{"formula": "Mg at the (11-21)[1-100] symmetric tilt grain boundary of hcp Ru", "case": "one solute per 0.84 nm² of boundary area", "xc": "DFT (r2SCAN)", "remark": "not checked against measurements; the host has moments that may be an artifact", "FS segregation energy with the solute staying at the site exposed by cleavage, substitutional site in bulk Ru as zero (negative = bound) [eV]": -1.79}